First-principles data

With DFT (r2SCAN), we obtain for Sc2Ni9Ga in P4/mmm a net magnetization of 0.18 μB/atom. Calculations on ZnCoSe2 in P-4m2 with r2SCAN+rVV10 (remark: not the ground state) yield a net magnetization of 0.75 μB/atom.